First-principles data

Calculations on a Mo atom (bonded to 6 F, and to N of the surface) of intact adsorbed MoF6 on bare, unpassivated (10-10) GaN (surface coverage 1.01 nm⁻²) with PBEsol ΔSCF on r2SCAN+rVV10 geometries (remark: its lab check passed, but had no case like this; its calibration, in a metal, may not carry over; less sure, as electrons probably drifted into a level that the hole pulls down; functionals disagree widely; less sure for a transition metal in a compound) yield a Mo 3d5/2 BE (vs. E_vac of the adsorbate-free surface, one-point calibration to experiment) of 237.55 eV. With PBEsol on r2SCAN+rVV10 geometries, we obtain for a polar Pca2_1 Hf0.5Zr0.5O2(001) slab between the Ti faces of two TiN(111) electrodes shorted together (8 cation planes thick, ordered alloy, at -1% biaxial strain, rock-salt TiN strained to fit the film, abrupt single-domain model, polarization counted from cubic fluorite) (remark: the same calculation in r2SCAN+rVV10 missed its lab check; includes any change in the interface's bonding) a ΔΦB for electrons (P away from electrode − P toward electrode) of -0.05 eV.